| Crystal | Space group | Case | Method | Remark | Surface energy [J/m²] |
|---|---|---|---|---|---|
| (11-20)-oriented IrB3 surface | No. 194 | 5.8 Å thick | PBEsol | - | 2.17 |
| BaSrTe2 | R-3m | (11-20) surface, 9.6 Å film | HSE06 | - | 0.54 |
| Sn2OFBr | Cmme | (110) surface, 10.3 Å film | SevenNet-l3i5 (machine-learned potential) | - | 0.11 |
| (100)-oriented DyRh2Si2 surface | No. 139 | 4.0 Å thick | r2SCAN | doubtful: the cells may be in different spin or electronic states, so their differences needn't come from the stated change | 1.93 |
| (100)-oriented ordered In0.25Ga0.25Al0.5P surface | No. 121 | 11.1 Å thick | optB88-vdW | doubtful: it includes the strain energy of another functional's geometry | 1.20 |
| In2PSb | C2 | (100) surface, 10.9 Å film | PBEsol | - | 0.55 |
| (0001)-oriented Ni3Au2In2 surface | No. 166 | 13.3 Å thick | PBEsol | - | 1.30 |
| (10-10)-oriented Nb2Ni3Si Laves phase surface | - | 8.3 Å thick | HSE06 | doubtful: it includes the strain energy of another functional's geometry | 2.44 |
| (110)-oriented KPbF2Br surface | No. 63 | 10.8 Å thick | SCAN+rVV10 | doubtful: it includes the strain energy of another functional's geometry | 0.35 |
| Sc2HfNiCu2Al3 | Amm2 | (010) surface, 17.9 Å film | PBEsol | - | 1.90 |
| (110)-oriented Hf5MoRu4 surface | No. 123 | 4.5 Å thick | r2SCAN+D3(BJ)-ATM | doubtful: it includes the strain energy of another functional's geometry | 2.50 |
| (101)-oriented scheelite-type LuVO4 surface | No. 88 | 13.5 Å thick | r2SCAN | - | 1.13 |